Calculated properties

At the SevenNet-0 (machine-learned potential) level, Nb4VSn2 intermetallic (R-3m, No. 166) shows a polycrystalline shear modulus in the Voigt-Reuss-Hill approximation of 25.52 GPa, a Young's modulus (Voigt–Reuss–Hill average) of 72.16 GPa, an elastic modulus C11 of 169.2 GPa, an elastic modulus C12 of 121.9 GPa, an elastic modulus C13 of 115.1 GPa and an elastic modulus C33 of 217.6 GPa. At the vdW-DF3-opt1 level, the (010) surface of cesium rubidium lanthanum fluoride (CsRb2LaF6) (C2/m, No. 12) (film 10.5 angstroms in thickness) shows an E_vac − E_VBM of 7.20 eV. At the HSE06 level, Co incorporated on the Ge sublattice (Co_Ge) in L12 Ni3Ge (1 out of 8) (remark: doubtful) shows a ΔE_sub of -0.97 eV. According to B3PW91, Rb2MgZnAu2Te4 (C222) has a theoretical electronic band gap of 2.96 eV. According to SevenNet-0 (machine-learned potential), the (100) surface of HfNb5C4 (C2/m) (6.6 Å film) has a specific surface energy of 2.00 J/m². At the r2SCAN+D3(BJ) level, Hf2ZrS3Se3 (Cm, No. 8) (remark: doubtful) shows an electron band mass of 0.56 m₀. At the r²SCAN level, Zn incorporated on the Al sublattice (Zn_Al) (site 2 of 11) in Ti5Al11 intermetallic (Pmm2, No. 25) (9.09% Zn doping) shows a density of electronic states g(E) within roughly 0.4 eV on either side of the Fermi level of 0.703 states/eV per atom. According to r²SCAN, Cr incorporated on the Ag sublattice (Cr_Ag) in silver zinc tin sulfide (Ag2ZnSnS4) (I-42m, No. 121) (10% Cr doping) (remark: doubtful: the moment doesn't fit the electron count, so bands are partly filled on this k-mesh) has a net μ_spin per cell of 4.75 μB and a maximum local spin moment of 3.777 μB. At the OFR2 level, Se incorporated on the P sublattice (Se_P) in gallium aluminum phosphide (Ga3AlP4) (I-42m, No. 121) (1 out of 16) (remark: doubtful: it includes the strain energy of another functional's geometry) shows a ΔE_sub of 0.81 eV. At the PBEsol level, Mg incorporated on the Sr sublattice (Mg_Sr) in orthorhombic SrZrO3 (Pnma, No. 62) (1 out of 8) shows a theoretical max. energy gap near EF of 3.887 eV and a theoretical HOMO-LUMO gap of 3.887 eV. At the HSE12s level, HfTi2TaS2Te5Se (Pm, No. 6) shows a density of electronic states g(E) within roughly 0.4 eV on either side of the Fermi level of 0.359 states/eV per atom. According to PBEsol, B incorporated on the C sublattice (B_C) in rhombohedral BaCN2 (1 out of 12) has a ΔE_sub of 1.14 eV. At the WC level, Sc incorporated on the Nb sublattice (Sc_Nb) in Nb2Pd9Bi intermetallic (P4/mmm, No. 123) (1 out of 4) (remark: doubtful: it includes the strain energy of another functional's geometry) shows a ΔE_sub of -2.37 eV. According to vdW-DF-cx, the (010) surface of barium tungsten nitride (BaWN3) (C2/m, No. 12) (film 3.9 angstroms in thickness) has a theoretical Eg^dir of 0.816 eV. According to LDA, the (010) surface of CsC (Pnma) (7.4 Å film) (remark: doubtful: the cells may differ in a second way, such as a distortion that only some of them made, so their differences needn't come from the stated change) has an E_vac − E_VBM of 2.86 eV. At the PBEsol+DMFT level, a neutral Ga vacancy (next to 2 Ga and 6 Mn) in Mn6Ga5 (P63/mmc) (44-atom cell) shows a largest screened d-shell local moment in the paramagnetic phase of 3.252 μB and an instantaneous d-shell moment (maximum over sites) of 3.473 μB.